LAK on r²SCAN geometries predicts that an O atom (bonded to 2 Ga and 1 Zn at 1.83 to 1.95 Å) in amorphous form of InGaZnO4 (undefected host, quenched structure no. 1) (remark: such values missed their lab check; a learned potential made the glass) has a quadrupole coupling C_Q of ¹⁷O of 4.68 MHz.